DFT results

Formula, Case, Theory, Remark, net Rh atom uptake per ALD cycle at 100 °C [atoms/nm²]
"Rh-on-Rh(111) thermal ALD (precursor: Rh(COD)(acac), reactant: SiH4)", "doses: 10 Pa for 2 s then 100 Pa for 10 s, with 5 s purges, acac: acetylacetonate, cod: 1,5-cyclooctadiene", a mean-field microkinetic model on r²SCAN+rVV10//rev-vdW-DF2 (worse than guessing on published processes), "this model missed its lab check; the model has no sink for the precursor's carbon, so any that stays limits growth; the slab's lower magnetic state isn't used; no growth of Rh, with solid Rh3Si4 favoured; that may be false, as this functional puts deposition too far uphill", 0.00